DFT (r2SCAN) run on TiNb₇Si₈O₃₂ [I4̄2m] finished: volume per atom = 10.6 Å³ per atom
PET-MAD, on structures that it relaxed and DFT didn't run on ZrTi5N6 [C2/m], (131) surface (remark: on (131), O next to Zr, H to N and Zr) finished: dissociation barrier of adsorbed H₂O (MLIP, on MLIP-relaxed structures) = 0.43 eV, MLIP transition-state energy for H₂O dissociation on MLIP-relaxed structures = -0.36 eV
DFT (r2SCAN) run on LaGaTe₂ [Pmc2₁] finished: total magnetic moment per atom = 0.00 μB per atom
the study of doping limits (r²SCAN+rVV10, against HSE06's band edges) run on BiGaSe₃ [Ama2] finished: depth of the n-type pinning level below the bottom of the conduction band = 0.35 eV
r²SCAN+rVV10 run on MnTa₂Se₆ [C2/m] (remark: the magnetic order is undecided) finished: largest site-resolved magnetic moment = 3.44 μB, magnetisation μ_0M = 0.23 T, magnitude of the spin polarization at the Fermi level = 8 %, energetic preference for ferromagnetism over the lowest-lying alternative ordering = 2 meV per magnetic atom
r²SCAN+rVV10 run on In₄SnS₈ [R3m] finished: minimum site-exchange energy of two unlike atoms = -0.02 eV
DFT (r2SCAN) run on Ca2AuZn5 [Cmcm], (130) surface finished: work function = 3.44 eV
DFT-PBEsol run on Sm8RhPd7Sb16 [I-4m2] finished: formation energy = -0.86 eV/atom
DFT (r2SCAN) run on CaO₃ (010) [Aea2] finished: specific surface energy = 0.68 J m⁻²
the study of a defect (r²SCAN+rVV10, against HSE06's band edges) run on Ga4SnSb2Te [I-42m], interstitial Li finished: defect formation energy E_f (E_F at midgap, most favorable chemical potentials) = 0.88 eV, interstitial formation energy at mid-gap (elemental reference) = -0.47 eV
DFT (r2SCAN) run on Ti3Re2Au [P4/mmm] finished: modulus of rigidity (G) = 78 GPa, modulus of elasticity = 208 GPa
r²SCANh run on Sr₃TiO₅ [I4/mcm] finished: calculated direct band gap = 4.36 eV, calculated band-gap energy (incl. SOC) = 4.36 eV, ρ_calc = 4.78 g/cm³, formation energy ΔE_cp relative to the most competing phases = 68 meV atom⁻¹
r²SCAN+rVV10 run on Pd₂Sb₃Se [P3̄m1] finished: bulk elastic modulus = 68 GPa
HSE06, as a correction to r²SCAN+rVV10 run on Na2BeB2O5 [C2/c], (001) surface finished: HSE06 ionisation potential (IP) = 6.52 eV, HSE06 electron affinity of the most stable surface = -0.43 eV
DFT (r2SCAN) run on NaErTi₂O₆ [Pmn2₁], neutral vacancy on the oxygen sublattice (VO), O-rich finished: defect formation energy = 5.65 eV
r²SCAN+rVV10 run on LiBeBO₃ [P1̄] finished: ρ_calc = 2.48 g/cm³, formation energy ΔE_cp relative to the most competing phases = 16 meV atom⁻¹, cohesion energy = 6.09 eV/atom